Calculated properties

crystal	symmetry	system	theory	remark	result
TlSO2F	P2_1/m, No. 11	-	PBEsol	-	hole effective mass (harmonic mean over directions) 1.796 m_e
orthorhombic silicon diarsenide	Pbam, No. 55	2D sheet, number of layers: 1	HISS	-	EA 3.56 eV
ordered ReS0.5Se0.5Te	P-1, No. 2	-	HSE06+D3(BJ)	-	electron band mass 1.37 m_e
(110)-oriented ordered LaSe0.8S0.2 surface	I4/mmm, No. 139	slab thickness = 9.0 Å	HSE06	-	calculated VBM–CBM gap 0.00 eV
DyNi2P2	I4/mmm, No. 139	-	rev-vdW-DF2+U+SOC	-	magnetic moment 0.98 Bohr magnetons per atom
Nb2Au	-	(100) film, about 8 Å thick, with Zr for the outermost Nb	PBEsol	-	nearest-neighbor distance averaged over all atoms 2.796 Å; vertical distance between the top and bottom atoms 6.767 Å; distance from a substituted site to the nearest host atom in the film 2.801 Å
SrRhCoO6	P312	neutral Sr interstitial, 27-atom cell	optB88-vdW	-	DOS near E_F (about ±0.4 eV) 0.701 states/eV per atom; degree of spin polarisation around E_F -13.08 %; cell spin magnetic moment 2.554 μB; maximum local spin moment 0.580 μB
(001)-oriented Au2Al surface	Pnma, No. 62	slab thickness = 8.9 Å	LDA	doubtful	work function φ 4.84 eV
Y6C2PS3	C2/m	(010) surface, 5.6 Å film	MACE-MPA-0 (machine-learned potential)	-	surface energy σ 1.64 J/m^2
(10-10)-oriented NbMnAs surface	P-62m, No. 189	slab thickness = 5.6 Å	HSE06	not the ground state	calculated VBM–CBM gap 0.00 eV
Ru5Rh3Co4	P3m1, No. 156	platinum-on-rhodium substitution (site 3 of 3), 16.7% Pt doping	r2SCAN+rVV10	-	DOS near E_F (about ±0.4 eV) 0.957 states/eV per atom; degree of spin polarisation around E_F -15.06 %; cell spin magnetic moment 15.46 μB; maximum local spin moment 2.053 μB
TaNb2W2Mo	Amm2	neutral Mo vacancy, 24-atom cell, from the pure elements	r2SCAN	-	formation energy 3.82 eV
Mg2Pt3Ga2	R-3m, No. 166	neutral interstitial carbon, 28-atom supercell, referenced to the pure elements	mBEEF	doubtful: it includes the strain energy of another functional's geometry	formation energy 3.65 eV
ordered K1.5Na0.5AgAs	Cm, No. 8	-	r2SCAN	-	a-axis length 15.84 Å; unit-cell parameter b 11.75 Å; c 12.43 Å
In5Ga2Sb7	I-4m2, No. 119	-	HSE06	-	calculated widest band gap in the vicinity of the Fermi level 0.299 eV; calculated HOMO-LUMO gap 0.299 eV
(11-20)-oriented CaAlAsO surface	P6_3mc, No. 186	slab thickness = 3.9 Å	r2SCAN	-	EA 2.31 eV